First-principles data

According to PBE0@PBE, O5 Sn1 W1 (Pm, monoclinic) (+1% (001) biaxial strain) has a computed band gap of 2.74 eV.

According to PBE, W2MoN3 (Amm2) (+1.5% biaxial strain in the (010) plane) has a density of states within about 0.2 eV of the Fermi level of 0.563 states/eV per atom and a mean in-plane stress, positive in tension of 10.67 GPa.

At the r2SCAN level, La1 Ni3 (R-3m, rhombohedral) (remark: doubtful) shows a density of states within about 0.4 eV of the Fermi level of 0.765 states/eV per atom.

According to PBEsol, Ge1 O8 Si3 (C2/m, monoclinic) ((100) biaxial strain, ε_∥ = +1.5%, ε_⊥ = 0) has an electron effective mass of 0.40 m_e.

According to PBEsol, C1 N1 Ti2 (Cmmm, orthorhombic) has a volume of 9.6 Å³/atom.

According to LDA, Ca1 O6 V2 (C2/m, monoclinic) (under 6 GPa) has a volume of 11.1 Å³/atom.

According to PBEsol, Ga1 Se4 V1 (Cmmm, orthorhombic) has a formation energy of -0.35 eV/atom.

At the PBEsol level, PtPdCo2 (C2/m) shows a density of 13.49 g/cm³, a mean distance to the nearest neighbour of 2.603 Å, a lattice constant a of 8.602 Å, a lattice constant b of 2.656 Å, a lattice constant c of 4.591 Å and a β of the conventional cell of 100.3 °.